Task: estimate the HSE06 hybrid DFT result for oxygen-vacancy–nitrogen complex near the interface of an amorphous Al2O3 film on amorphous In3GaZn2O8 (2.6 Å into the amorphous In3GaZn2O8 from interface 1) (remark: one site in one model; one charge is only metastable; the glass itself may hold the carrier; the defect moves or rebonds away from this site; includes a wider rearrangement of the stack; this method missed its lab check).
Answer: transition level above valence band of amorphous In3GaZn2O8 (+3/+2) 2.36 eV

Task: estimate the PBEsol ΔSCF on r²SCAN+rVV10 geometries result for an O atom (in HO4Ru; bonded to Ru, and to Si of the surface; O-Ru 2.05 Å, O-surface Si 1.61 Å; one of 2 alike) of reacted RuO4 (split into HO3Ru (with H from the slab, on Si) and O (on Si)) on Si(110) slab with every first-layer Si singly terminated by H (coverage 0.80 per nm²) (remark: not checked against measurements; other products may be lower).
Answer: core-level O 1s binding-energy shift (relative to O bonded to Ru in gaseous RuO4) -5.23 eV

Q: What does rev-vdW-DF2 give for an ordered monolayer of the thiol C6H5F9S (R-SH → RS* + H*, R = 1H,1H,2H,2H-perfluorohexyl, H* on a surface anion) on bare m-HfO2(001) surface (3.79 molecules per nm², 1 per cell) (remark: this kind of calculation missed its lab check)?
A: The monolayer thickness (from the uncoated surface's top atom to the molecules', not counting H) is 8.6 Å.

Q: What does G0W0@ωB97X-D3(BJ)//ωB97X-D3(BJ) give for gaseous Ta(NEt2)3 (name: tris(diethylamido)tantalum) (remark: not checked against measurements)?
A: The binding energy of occupied level 19 (counted from the highest, with levels of like energy grouped) is 18.7 eV, the binding energy of occupied level 20 (counted from the highest, with levels of like energy grouped) is 20.6 eV, the binding energy of occupied level 21 (counted from the highest, with levels of like energy grouped) is 22.6 eV, the binding energy of occupied level 22 (counted from the highest, with levels of like energy grouped) is 24.2 eV and the binding energy of occupied level 23 (counted from the highest, with levels of like energy grouped) is 27.1 eV.

Q: What does optB88-vdW on rev-vdW-DF2 geometries give for an ordered monolayer of the carboxylic acid C5H10O2 (R-COOH → RCOO* + H*, R = butyl, H* on a surface anion) on pristine (10-10) surface of wurtzite ZnO (remark: not checked against measurements; a small difference, which magnifies errors)?
A: The reaction energy per added molecule (on going from 2.98 to 3.98 per nm², negative if favourable) is -1.8 eV and the reaction energy per added molecule (on going from 3.98 to 4.47 per nm², negative if favourable) is -1.4 eV.

Q: What does HSE06 hybrid DFT give for the In–vacancy pair (In_Ge–V_Ge) in Ge (net spin 0 μB at charge -1 and 1 μB at charge -2) (remark: it has rearranged away from the named sites; the spin is unsure; depends on the cell's size; such energies were too low in their lab check)?
A: The vertical emission energy if radiative (electron capture at charge -1) is 0.38 eV, the vertical photoionization energy (electron release from charge -2) is 0.41 eV, the vertical emission energy if radiative (hole capture at charge -2) is 0.38 eV and the vertical photoionization energy (hole release from charge -1) is 0.41 eV.

Q: What does HSE06 hybrid DFT give for Ge replacing Zr adjacent to Ge replacing Zr (Ge_Zr–Ge_Zr) in monoclinic O2Zr (charge +1, spin 1/2, about Ci symmetry, nucleus: Ge with 5 O at 1.82 to 1.96 Å, part of the defect, 1.85 Å from the atom with the most spin, mean of 2 alike) (remark: the isotropic part lacks core polarization)?
A: The principal ⁷³Ge hyperfine value (smallest in size) is 11.7 MHz, the principal ⁷³Ge hyperfine value (middle in size) is 11.9 MHz and the principal ⁷³Ge hyperfine value (largest in size) is 12.6 MHz.

Task: estimate the ωB97M-V/C-PCM//B3LYP-D4 result for oxidation of the Si-H bond of Si(SiH3)2F-H by H2O2 in F⁻-containing aqueous solution, Si(SiH3)2F-H modelling Si (3 further explicit waters, etchant at 1 mol/L, its parts already together, multistep oxidation) (remark: this method missed its lab check).
Answer: Gibbs energy of the reactant complex relative to the separated reactants (25 °C) 15.9 kJ/mol, Gibbs energy of the intermediate relative to the separated reactants (adduct, 25 °C) 11.6 kJ/mol, Gibbs energy of the second transition state relative to the separated reactants (H-O forms, Si-H breaks, O-O breaks and H transfer, 25 °C) 75.8 kJ/mol and Gibbs energy of the product complex relative to the separated reactants (25 °C) -441.1 kJ/mol

Q: What does HSE06 ΔSCF on r²SCAN geometries give for Mg on Ga's site next to O on As's site in zinc-blende GaAs (space group F-43m) (charge -2, atom: As with 3 Ga at 2.42 to 2.44 Å and 1 Mg at 2.69 Å, 2.7 Å from the defect) (remark: such values missed their lab check; one k-point can split like atoms by about 0.3 eV)?
A: The core-level As 3d binding-energy shift (relative to the perfect crystal) is -0.90 eV.

Task: estimate the HSE06 hybrid DFT result for Ta_W in freestanding 1L WS2 (2H phase, biaxial strain ε = +4%) (remark: depends on the cell's size; such values missed their lab check).
Answer: transition level above valence band (+1/0) -0.23 eV, transition level below conduction band (+1/0) 1.61 eV and transition level relative to the vacuum level (+1/0) -6.12 eV

Q: What does r2SCAN meta-GGA give for polar orthorhombic HfO2 (space group Pca2_1) with 6.25% of the cations replaced by Al and 6.25% by Nb ((001) film at -2% biaxial strain, one quasi-random Hf28Al2Nb2O64 cell, uniform polarization reversal with oxygen crossing the cation planes, through Pbcm) (remark: not checked against measurements)?
A: The switching barrier is 149.6 meV per formula unit, the energy of the reversed state relative to the start, with the dopants left in place is 1.9 meV per formula unit and the spontaneous polarization (half the charge switched along c) is 72.1 μC/cm².

Task: estimate the rev-vdW-DF2//r²SCAN+rVV10 result for the reaction Hf* + 4 F* + 3 Hdmae(g) → Hf vacancy + HfF(dmae)3(g) + 3 HF(g) (dmae = 2-dimethylaminoethoxide) at a top Hf atom (originally bonded to 6 F) on HfF4(100) surface (1.52 nm² cell) (remark: r2SCAN+rVV10 missed its lab check on which materials etch).
Answer: overall reaction energy per atom removed 2.77 eV

Task: estimate the r2SCAN meta-GGA result for an extra B atom in amorphous Ti37Al27C36 (in one cell, at the most stable site, with nearby atoms C 1.55, C 1.63, Ti 2.19, Al 2.32, Al 2.33, Ti 2.33, Ti 2.48 Å away) (remark: a learned potential made the glass).
Answer: Bader charge of B 0.22 e, rough partial volume of B -0.8 Å³ and largest displacement of a host atom (one of Ti) 1.06 Å

Q: What does transition-state theory on ωB97M-V//r²SCAN+rVV10 give for the ligand transfer F* + TiCl4 → Cl* + TiFCl3, which hands Cl to a top Sc atom (originally bonded to 5 F) on ScF3(100) at its fivefold site (1.62 nm² cell) (remark: r2SCAN+rVV10 missed its lab check on barriers; a higher saddle may lie on the way; a lower path may exist; the products lie above the transition state)?
A: The log10 of the rate constant of crossing the barrier in s⁻¹ (from the adsorbed state, 150 °C) is 4.0, the log10 of the rate constant of crossing the barrier in s⁻¹ (from the adsorbed state, 250 °C) is 5.9 and the log10 of the rate constant of crossing the barrier in s⁻¹ (from the adsorbed state, 350 °C) is 7.1.

Task: estimate the HSE06-D3(BJ)//r²SCAN+rVV10 result for the reaction OH* + HCOOH → O2CH* + H2O (surface group's replacement) on hydroxylated anatase TiO2(001), with 4.7 terminal OH per nm² (1.28 nm² cell) (remark: not checked against measurements).
Answer: adsorption energy before reaction (negative if bound) -0.88 eV, reaction energy (from the separated reactants to the separated products) 0.11 eV, reaction energy (from the separated reactants to the adsorbed products, before desorption) -0.53 eV and desorption energy of the gaseous product 0.64 eV

Q: What does RPBE//rev-vdW-DF2 give for CHC on the Al/Ru-terminated (110) surface of RuAl (remark: the same calculation in rev-vdW-DF2 missed its lab check)?
A: The formation energy (against CH4(g) and H2(g)) is 3.00 eV.

Q: What does r2SCAN meta-GGA give for Mo migration along a Σ3 [1-10](111) symmetric tilt boundary of bcc-W (remark: this method missed its lab check)?
A: The energy of the substitutional Mo above the most stable state of Mo there is 0.00 eV, the energy of the pair of substitutional Mo and a vacancy on W sites above the most stable state of Mo there is 1.35 eV and the energy of the Mo interstitial or interstitialcy above the most stable state of Mo there is 0.95 eV.

Q: What does harmonic transition-state theory on rev-vdW-DF2 give for the reaction TiI4* → TiI3* + I* on Al-terminated γ-TiAl(110) precovered with 3.7 CH3CH(CH2)CH3 per nm² (1.37 nm² cell) (remark: this method missed its lab check on clean surfaces' barriers; the surface itself rearranges; the layer rearranges into a higher form than its reference, and a lower one may exist; may include a further rebuilding of the surface; may be too fast, as any rise to the separated fragments isn't counted; DFT didn't follow the whole path)?
A: The log10 of the reaction probability per collision from the gas (300 °C, if the layer doesn't block it) is -11.4.

Task: estimate the PBEsol ΔSCF on r²SCAN+rVV10 geometries result for a surface N atom (bonded to 2 Al, and to Mo of the adsorbate; 0.2 Å above the adsorbate-free surface's top heavy atom) beside reacted MoF6 (split into F4Mo (on Al and N) and 2 × F (on Al)) on pristine AlN(10-10) (coverage 1.08 per nm²) (remark: its lab check passed, but had no case like this; other products may be lower; less sure, as electrons probably drifted into a level that the hole pulls down).
Answer: core-level N 1s binding energy (from the vacuum level of the adsorbate-free surface, calibrated to one measured line) 403.02 eV and core-level N 1s binding-energy shift (relative to the substrate's own line) 1.66 eV

Task: estimate the DFT (PBEsol) result for indium atoms randomly occupying silicon lattice sites in cubic CoSi2 (space group Fm-3m, #225) (12.1 per 100 lattice sites, or 18% of the Si sites).
Answer: density 5.91 g/cm³ and volume change from the perfect crystal with as many sites (uncertain by 0.5 points or more) 9.7 %

Task: estimate the r2SCAN meta-GGA result for an O atom (neighbours Ga at 1.95 Å (which has 5 O), Ga at 2.11 Å (4 O), In at 2.18 Å (4 O), In at 2.32 Å (6 O); 2.69 Å from the defect) at an O vacancy with one H 3.1 Å away (charge 0; as H on metal; the missing O was bonded to 1 In and 2 Ga; the metals nearest to the vacant site are Ga at 1.9 Å, Ga at 2.2 Å, In at 2.2 Å, Ga at 2.6 Å and Ga at 3.5 Å) in amorphous ternary oxide containing indium and gallium in a mole ratio of 1 to 1 (remark: not checked against measurements; a learned potential made the glass; it may ionize in a larger cell; this form is never the stable one in HSE06).
Answer: isotropic ¹⁷O hyperfine coupling -124 MHz, principal ¹⁷O hyperfine value (smallest in size) -107 MHz, principal ¹⁷O hyperfine value (middle in size) -108 MHz and principal ¹⁷O hyperfine value (largest in size) -157 MHz

Task: estimate the RPBE on rescaled rev-vdW-DF2 geometries result for Al substituted for one Ta atom 0.6 Å beneath the N-terminated (10-11) surface of ε-TaN (remark: the same calculation in rev-vdW-DF2 missed its lab check on pure metals).
Answer: substitution energy (Al taken from solid Al, Ta returned to solid Ta) 0.37 eV and segregation energy (from the like site 3.7 Å deep, negative if this site is favored) -1.40 eV

Q: What does HSE06 on r²SCAN geometries give for an O atom (bonded to 3 In and 2 Zn; 3.61 Å from the defect) at interstitial H (charge -1; as H on metal; nearest metals In at 1.8 Å, Zn at 2.2 Å, Zn at 2.5 Å, In at 2.7 Å and In at 3.0 Å) in amorphous ternary oxide containing indium and zinc in a mole ratio of 2 to 1 (remark: such values missed their lab check; a learned potential made the glass; usually not the lowest form at this charge; includes a lasting rearrangement of the glass)?
A: The quadrupole coupling C_Q of ¹⁷O is 3.72 MHz.

Task: estimate the PBEsol + Kubo-Greenwood result for silicon atoms randomly occupying aluminum lattice sites in cubic Al3Sc (space group Pm-3m, #221) (2.9 per 100 lattice sites, or 4% of the Al sites, atoms at rest, averaged over directions) (remark: over 15% unsure, as the sampled cells differ; the extrapolation to zero broadening is over 20% unsure).
Answer: residual resistivity 5.1 μΩ cm and residual resistivity per defect concentration 1.8 μΩ cm per % of sites

Q: What does PBEsol on rescaled r²SCAN geometries give for P trapped at a vacancy in Pt (space group Fm-3m) (remark: not checked against measurements; run without spin, though r2SCAN would give the crystal moments)?
A: The log10 of the vacancies per host atom needed to trap half of the P (100 °C) is -25.4, the log10 of the vacancies per host atom needed to trap half of the P (400 °C) is -14.9 and the log10 of the vacancies per host atom needed to trap half of the P (800 °C) is -10.0.

Task: estimate the optB88-vdW//rev-vdW-DF2 result for the dissociation step *Co(PF3)3 → *Co(PF3)2 + *PF3 on the (0001) facet of Co (remark: the same calculation in rev-vdW-DF2 missed its lab check; a bond is so stretched that an adsorbate may be little more than its pieces; a ligand is bound by another atom than usual).
Answer: activation barrier from the adsorbed reactant 0.38 eV

Q: What does r²SCAN+rVV10 give for the etch step (*O)2SiF2 + HF(g) + NH3(g) → (*O)SiF3 + *OH + NH3(g) (HF breaking the Si-O back bond, with NH3 as the proton's relay; once the site has reacted with 1 HF) on amorphous SiO2 surface with 4.1 OH nm⁻² (at a site where one Si atom starts bonded to F at 1.57, F at 1.58, O at 1.59, O at 1.61 Å, 1.45 nm² cell) (remark: not checked against measurements; a proton is already shared or passed in the adsorbed state; one patch of a glass that a learned potential made; one site of one small amorphous model; the surface is metastable, as it has a lower form)?
A: The co-adsorption energy of both molecules before reaction (negative if bound) is -1.84 eV.

Task: estimate the DFT (PBEsol) result for an ordered substitutional alloy with In occupying 1/16 of the Mo sites in Mo (space group Im-3m, #229) (neutral Mo15In cell of symmetry Pm-3m, in tension along [100], other stresses relaxed).
Answer: true tensile stress (at 1% tensile strain) 3.10 GPa, true tensile stress (at 2.5% tensile strain) 7.43 GPa, true tensile stress (at 5% tensile strain) 13.7 GPa, true tensile stress (at 7.5% tensile strain) 18.7 GPa, true tensile stress (at 10% tensile strain) 21.8 GPa and true tensile stress (at 11.2% tensile strain) 22.5 GPa

Q: What does r²SCAN+rVV10 give for a (001)-oriented ferroelectric PbZr0.5Ti0.5O3 film (P4mm) sandwiched between short-circuited TiN(001) electrodes (17 cation planes thick, ending in (Zr,Ti)O2, ordered alloy, rock-salt TiN strained to fit the film, abrupt single-domain model) (remark: this method missed its lab check; the electrode is strained by up to 5.5%; carriers spilled into the film in r2SCAN+rVV10, so barriers and fields reflect a pinned band edge, not the interface; includes any change in the interface's bonding)?
A: The change in the electron barrier on polarization switching (pointing away from the electrode minus toward it) is 0.57 eV and the effective screening length is 0.032 Å.

Task: estimate the rev-vdW-DF2//r²SCAN+rVV10 result for the removal of one surface atom as AuF(g) on clean Au(100) surface after uptake of 0.7 F atoms/nm² (1.34 nm² cell) (remark: not checked against measurements; an upper bound).
Answer: removal energy (at the easiest site found, with any ligands taken from the surface) 3.60 eV

Task: estimate the HSE06 on r²SCAN geometries result for vacancy-assisted Si migration in hexagonal B2Hf (space group P6/mmm, #191) (on Hf's site, paired with a vacancy of Hf) (remark: not checked against measurements; a hybrid on so coarse a k-mesh is unreliable in a metal; activation energies built on it missed their lab check).
Answer: migration barrier (within the (001) plane) 4.98 eV and top of the highest hop in which the guest moves (above the lowest guest-vacancy pair) 4.98 eV

Q: What does PBE0-D3(BJ)//ωB97X-D3(BJ) give for the gas-phase protolysis Ir(CH2CHCHCH2)Cp + HCl → Ir(CH2CHCHCH2)Cl + CpH (remark: the same calculation in ωB97M-V missed its lab check on activation energies; the saddle lies below the separated products)?
A: The activation enthalpy at 298 K (from separated reactants, singlet path) is 100.5 kJ/mol.